Simulation summary

At the r2SCAN meta-GGA level, PrAgAs2 (space group Pnma) shows a bulk modulus B0 of 80 GPa. At the r2SCAN meta-GGA level, TiCrMn (space group Amm2) shows a nearest-neighbour bond length d(Cr–Mn) of 2.38 angstrom, a shortest Mn–Mn distance of 2.38 angstrom, a nearest-neighbour bond length d(Ti–Cr) of 2.79 angstrom and a nearest-neighbour bond length d(Ti–Mn) of 2.82 angstrom.